Calculated properties

r2SCAN+rVV10 gives the reaction Si-H + NH3 → Si-NH2 + H2 of one molecule with one Si-H bond in hydrogenated amorphous silicon, with 10% H (modelled as H12Si108) (at one 1.5 Å bond picked as typical, with the attacked Si bonded to H at 1.50, Si at 2.30, Si at 2.32 and Si at 2.32 Å, and the leaving H to 1 Si) (remark: barely checked against measurements; a learned potential made the glass; some cells of the glass have a lower form; probably about 0.2 eV too low, to judge by coupled cluster on molecules; the highest of 2 saddles) a transition-state energy relative to the gas-phase molecule and pristine glass of 1.05 eV.
PW6B95-D3(BJ) on a saddle from the learned potential OrbMol-v2 gives the exchange reaction MoOF4(g) + Zn(C2H5)2(g) → MoO(C2H5)F3(g) + Zn(C2H5)F(g) (remark: not checked against measurements; DFT didn't confirm this saddle) a singlet transition-state energy without ZPE relative to the free reactants of -13.3 kJ mol⁻¹.
LAK on r2SCAN geometries gives La-substituted R3m InGaZnO4 (Zn-site fraction 6.25%, dopant density 7.7×10²⁰ cm⁻³) (periodically doped crystal, Ga and Zn segregated by layer, neutral dopants, cell held at the pristine r2SCAN size and shape, no spin-orbit interaction) (remark: the same calculation in HSE06 missed its lab check) a calculated doping-induced band gap change between the host-like band edges of 0.114 eV.
r²SCAN predicts that interstitial Ni at the Ga core of the 90° Shockley partial in GaP (F-43m) (Burgers vector 1/6⟨112⟩, line along ⟨110⟩, glide plane (111), core structure: glide set, with the double-period reconstruction, one defect per 15.4 Å of line) (remark: this method missed its lab check in Si) has a defect–dislocation binding energy for q = 0, positive for attraction of 0.58 eV.